Computed values

At the PBE0@PBE level, InGa₂AlO₆ (space group R3) shows a theoretical band gap E_g of 4.72 eV.
According to HSE06@PBE, MgCd4O5 (space group Cm) has a theoretical band gap E_g of 1.42 eV.
According to PBEsol, CaPbTi₂O₆ (space group Pmm2) (-2.25% uniaxial strain along [010]) has a theoretical band gap E_g of 2.36 eV.
At the PBEsol level, HfTi₂NiSi₄ (space group Pm) (at 5 GPa) shows a theoretical band gap E_g of 0.00 eV.
As measured, unstrained PtGa2 (CaF2 type, Fm-3m) has a band gap of 0 eV (a metal, no gap). According to LDA, CaF2-type PtGa₂ (on the lattice of PtAl2) has a theoretical band gap E_g of 0.00 eV.
At the PBEsol level, Ru₃Ga₄ (space group C2/m) shows a theoretical band gap E_g of 0.00 eV.
According to PBEsol, NbW₃S₈ (space group Pmm2) (+1% biaxial strain in the (010) plane) has a theoretical band gap E_g of 0.00 eV.
In experiments on BN (P63/mmc), the band gap is 5.9 eV (hexagonal, direct). According to GW (G0W0@PBE), h-BN has a theoretical band gap E_g of 5.07 eV.
At the HSE06@PBE level, LiPS₃ (space group C2/m) (+1% uniaxial strain along [010]) shows a theoretical band gap E_g of 2.85 eV.
According to PBEsol+D3, Ga₃AlAs₃Sb (space group Cm) (+5.4% shear strain between [010] and [100]) has a theoretical band gap E_g of 0.37 eV.
At the RPBE level, LaYTa2O8 (space group C2) shows a theoretical band gap E_g of 4.06 eV.
In experiments on unstrained Mo2N (phase not stated), the band gap is 0 eV (a metal, no gap). According to LDA, Mo2N (space group I41/amd) (-1.2% biaxial strain in the (001) plane) has a theoretical band gap E_g of 0.00 eV.
According to r2SCAN, MgAs₂O₆ (space group P-42₁m) has a theoretical band gap E_g of 0.56 eV.
At the PBE0@PBE level, MgSn2O5 (space group Cmcm) shows a theoretical band gap E_g of 4.27 eV.
Measurements on KNiF3 (cubic perovskite, Pm-3m) at ambient pressure find a band gap of 6.2 eV (approximate value). According to PBEsol, KNiF₃ (space group P4/mmm) (at 1.5 GPa) has a theoretical band gap E_g of 0.33 eV.
According to PBE, GeWO₅ (space group Pmma) (+1% uniaxial strain along [100]) has a theoretical band gap E_g of 0.00 eV.